Formula & System & Functional & Remark & Result \\
\hline
SiO2(101) (α-cristobalite) with a surface hydroxyl density of 4.9 nm⁻² in the form of single silanols & etch step (*NH)2(*O)SiF + H(g) → (*NH)(*O)SiHF + *NH• (H• breaking the Si-N back bond, from the Si side; NH in place of two of the site's O neighbours), 1.63 nm² slab cell & HSE06-D3(BJ)//r2SCAN+rVV10 & this method missed its lab check on barriers; semilocal DFT tends to lower or remove radicals' barriers; the product is barely a minimum & Eb,rev 0.02 eV \\
clean Si-Co-Si trilayer-terminated CoSi2(111) & Zr atom (bonded to 4 N, and to 3 Co of the surface) of intact adsorbed Zr(NMe2)4, at a coverage of 0.91/nm² & r2SCAN ΔSCF on r2SCAN+rVV10 geometries & its lab check passed, but had no case like this; its calibration, in a metal, may not carry over; less sure for a transition metal in a compound & Zr 3d5/2 core-level binding energy relative to EF (calibrated against one experimental peak) 180.50 eV \\
bare Ir(111) surface & Cl atom (in Cl2Si; bonded to Si) of reacted Si2Cl6 (split into Cl2Si (on Ir), Cl3Si (on Ir) and Cl (on Ir)), at a coverage of 0.98/nm² & r2SCAN ΔSCF on r2SCAN+rVV10 geometries & not checked against measurements; other products may be lower & Cl 2p3/2 CLS vs. Si-bonded Cl in gas-phase Si2Cl6 (WF of the adsorbate-free surface added) -2.07 eV; Cl 2p3/2 initial-state shift vs. Si-bound Cl in Si2Cl6(g), adsorbate-free surface work function added 0.08 eV; core-hole screening part of the Cl 2p3/2 CLS relative to Cl bonded to Si in an isolated Si2Cl6 molecule, with the pre-adsorption surface work function added to the binding energy -2.15 eV \\
amorphous InGaZnO4 cooled from the melt at 270 K/ps & O atom (bonded to 1 In and 3 Zn; 2.65 Å from the defect) at interstitial H (charge +1; as a hydroxyl; nearest metals Zn at 2.4 Å, Zn at 2.5 Å, Ga at 2.6 Å, In at 2.8 Å and Zn at 2.8 Å) & r²SCAN & such values missed their lab check; a learned potential made the glass; includes a lasting rearrangement of the glass & electric quadrupole coupling constant C_Q of the O-17 nucleus -3.65 MHz; asymmetry ηQ of the quadrupole coupling tensor 0.70 \\
Σ17 (530)[001] symmetric tilt grain boundary in C11b MoSi2 & - & r²SCAN & - & minimum Mo-Mo distance 2.97 angstrom; closest Mo-Si approach 2.41 angstrom; minimum Si-Si distance 2.38 angstrom \\
single C adatom per surface supercell on the Al-terminated (111) face of CsCl-structured NiAl & periodic surface cell of 128 Å² & r²SCAN & - & average Al–C bond length between deposited atoms and the substrate 2.04 angstrom; average Ni–C bond length between deposited atoms and the substrate 1.84 angstrom \\
2-atom iridium nucleus on the clean monoclinic HfO2(-111) surface & most stable structure located, not reacted with the substrate & HSE06+D3(BJ)//r2SCAN+rVV10 & the same calculation in r2SCAN+rVV10 missed its lab check; rests on an intact structure that is metastable against reacting with the surface & average adatom–adatom binding energy per atom of the cluster, isolated-adatom reference (positive = attractive) 1.10 eV; energy to remove one atom from the cluster as an isolated adatom 2.20 eV; per-atom atomisation energy of the adsorbed cluster into gas-phase atoms, leaving the clean slab 3.83 eV \\
reaction of Ti(N(CH3)2)2Cl2* with Al(CH3)3* to give Ti(N(CH3)2)2Cl* and Al(CH3)3Cl* on Al-terminated γ-TiAl(110) & - & RPBE//rev-vdW-DF2 & this method puts whole depositions too far uphill & reaction energy at infinite separation of the adsorbed species -0.06 eV \\
H/Si(100)-(2×1) with H-Si-Si-H dimers & etch step H2O2(g) → H2O (near the surface, with no covalent bond to it) + O (on the site's own Si and its neighbour Si), with the surface's Si-Si parted (the first reaction of H2O2 near the Si-O back bond of (*O)(*Si)(*SiH)SiH; O inserted in one of its back bonds), A_cell = 1.18 nm² & transition-state theory on HSE06-D3(BJ)//r2SCAN+rVV10 with a ωB97M-V cluster correction & r2SCAN+rVV10 missed its lab check on barriers; another bond may react more easily & log10 of the rate of passage through the TS in s⁻¹ per free site from the gas-phase reactant at 1 Torr and 25 °C -11.9; log10 of the rate of passage through the TS in s⁻¹ per free site from the gas-phase reactant at 1 Torr and 250 °C -5.8; log10 of the rate of passage through the TS in s⁻¹ per free site from the gas-phase reactant at 1 Torr and 600 °C -2.3; common logarithm of the rate coefficient in s⁻¹ for crossing the barrier from the adsorbed state at 25 °C -6.5; common logarithm of the rate coefficient in s⁻¹ for crossing the barrier from the adsorbed state at 250 °C 1.6; common logarithm of the rate coefficient in s⁻¹ for crossing the barrier from the adsorbed state at 600 °C 6.0 \\
ion-pair production in the gas phase (e + NbFCl2 → NbCl2⁺ + F⁻ + e) & - & CCSD(T)//ωB97X-D3(BJ) & not checked against measurements & thermochemical threshold Eth(0 K) 10.59 eV \\
a free-standing (110) film of 10 cation layers cut from zinc blende (F-43m) AlN & indexed on a 4.4 × 4.4 × 4.4 Å cell, 2×2 cell, with 3 HF taken up on each face per 54 Å² cell & r2SCAN+rVV10 & the same calculation in HSE06 missed its lab check; sensitive to the arrangement of H; the k-mesh can miss a band edge & ionization energy from the bulk VBM averaged over both surfaces 7.99 eV \\
an isolated pair of neutral Rb and Ir atoms & lowest electronic state found, head-on collision, by centre-of-mass energy & scalar-relativistic CCSD(T) & not checked against measurements; lacks spin-orbit coupling, which matters here & minimum internuclear distance at a collision energy of 1 eV 1.998 angstrom; minimum internuclear distance at a collision energy of 3 eV 1.850 angstrom; minimum internuclear distance at a collision energy of 10 eV 1.647 angstrom; minimum internuclear distance at a collision energy of 30 eV 1.433 angstrom; minimum internuclear distance at a collision energy of 100 eV 1.177 angstrom \\